First-principles data

r2SCAN+U run on SrMgNiP₂O₈ (P-1, #2) finished: C24 = 5.1 GPa, C25 = 8.9 GPa, C26 = 9.1 GPa, C34 = 4.4 GPa, C35 = 9.0 GPa, C36 = 1.8 GPa
r²SCAN run on Y₂PdAg intermetallic (P4/mmm, #123) finished: electron occupation of the 4d subshell per yttrium atom = 2.1, mean energy of the filled yttrium 4d states measured from the Fermi level = -2.09 eV, electron occupation of the 4d subshell per palladium atom = 9.3, mean energy of the filled palladium 4d states measured from the Fermi level = -3.35 eV, electron occupation of the 4d subshell per silver atom = 9.7, mean energy of the filled silver 4d states measured from the Fermi level = -5.33 eV
r2SCAN+rVV10 run on K3La2CeTe6 (C2/m) finished: absolute value of the spin moment μS at the Ce site (SOC included) = 1.03 Bohr magnetons, net spin magnetic moment including spin–orbit interaction = 0.99 μB per formula unit
HSE06 run on Na₈UO₆ (sodium uranium oxide) (R-3, #148) finished: calculated bandgap = 0.00 eV